Computed values

The band of the rock of CH3 bonded to N (the 2nd highest in wavenumber of 3 such; 3 modes per cell) at the reacting site before the step O-H* + O-Hf(C5H5)(NMe2)2* → (O)2Hf(C5H5)(NMe2)* + HNMe2 (earlier: HfCp(NMe2)3 binds at O-H and loses NMe2 as HNMe2) on amorphous SiO<sub>2</sub> surface carrying 4.1 × 10¹⁴ OH/cm² (1.5 nm² supercell) was studied in r2SCAN+rVV10 (remark: one small patch, and a learned potential made the glass), where its fraction of the band's vibrational character from the assigned motion equals 64 %.
The band of the symmetric stretch of H bonded to B and Si (mixed with the antisymmetric stretch of H bonded to B and Si; one mode per cell) at the reacting site after the step B2H6(g) → BH3* + BH3(g) (at the two atoms of one dimer (bare Si and bare Si)) on otherwise H-covered Si(001)-2×1 (2.4 nm² cell) was studied in r2SCAN+rVV10 (remark: the product may have lower forms), where its fraction of the band's vibrational character from the assigned motion equals 64 %.